Computed values

hexagonal Pd2Si [P-62m], Fe2P prototype, [2-1-10] tensile loading, all other stresses zero
functional: RPBE
remark: the same calculation in r2SCAN missed its lab check
ideal strength in tension (first peak of the true stress vs. strain curve): 5.98 GPa

BeSe [F-43m], in tension along [100], other stresses relaxed
functional: r2SCAN
remark: this method missed its lab check; in r2SCAN an instability sets in before the peak
ideal strength in tension (first peak of the true stress vs. strain curve): 36.7 GPa
σ_ideal/E: 0.351